Within LDA, C6H4BCl3N2Se (space group C2/m, No. 12) (at 3 GPa) (remark: doubtful) is found to have a hole mass (harmonic mean over directions) of 1.858 m_e.
Within GGA-PBEsol, Cd3Zn2Se2Te3 (space group R3m) (+2.25% shear strain between [1-100] and [0001]) is found to have a hole mass (harmonic mean over directions) of 0.170 m_e, an energy relative to the unstrained cell of 0.704 meV/atom and a shear stress of 0.341 GPa.
gamma-Si3N4 (space group Fd-3m) (-1.6% uniaxial strain along [110]) was studied in GGA-PBEsol (remark: doubtful), where its hole mass (harmonic mean over directions) equals 0.750 m_e.
Within LDA, ordered MoS0.25Se0.75Te (space group Cm, No. 8) (+2.4% shear deformation between [010] and [100]) is found to have a hole mass (harmonic mean over directions) of 1.437 m_e, an energy relative to the unstrained cell of 0.803 meV/atom and a shear stress of 0.480 GPa.
rock-salt aluminium nitride ([001] axis strained by +1.5%, remaining dimensions unchanged) was studied in r²SCAN, where its hole mass (harmonic mean over directions) equals 0.616 m_e, its energy relative to the unstrained cell equals 2.456 meV/atom and its uniaxial stress, positive in tension equals 6.526 GPa.
Within rev-vdW-DF2, ordered W0.5Mo0.5S0.5Te1.25Se0.25 (space group Cm, No. 8) (+3% biaxial (001) strain at constant perpendicular cell length) is found to have a hole mass (harmonic mean over directions) of 1.429 m_e, an energy relative to the unstrained cell of 22.04 meV/atom and a mean in-plane stress, positive in tension of 4.835 GPa.
ScSbSe3 (space group P21/m, No. 11) (+1.6% biaxial (001) strain at constant perpendicular cell length) was studied in r²SCAN+D3(BJ), where its hole mass (harmonic mean over directions) equals 0.605 m_e, its energy relative to the unstrained cell equals 4.441 meV/atom and its mean in-plane stress, positive in tension equals 1.632 GPa.
TiGeO4 (space group I-4, No. 82) ((001)-plane biaxial strain: -0.75%) was studied in r²SCAN (remark: doubtful), where its hole mass (harmonic mean over directions) equals 3.470 m_e.
Within LDA, Hf2N2Se (space group P63/mmc, No. 194) is found to have a hole mass (harmonic mean over directions) of 0.379 m_e.
Within GFN1-xTB (tight binding), TiSi3C4 (space group Amm2) (remark: doubtful) is found to have a hole mass (harmonic mean over directions) of 3.479 m_e.
Within GGA-PBEsol, Mg5OSe4 (space group Immm, No. 71) is found to have a hole mass (harmonic mean over directions) of 0.463 m_e.
Within GGA-PBEsol, LiAgScAlS4 (space group I-4, No. 82) is found to have a hole mass (harmonic mean over directions) of 1.895 m_e, a shear modulus (Hill average) of 13.33 GPa, a Young's modulus (Hill average) of 36.90 GPa, an elastic constant C11 of 64.28 GPa and an elastic constant C12 of 49.40 GPa.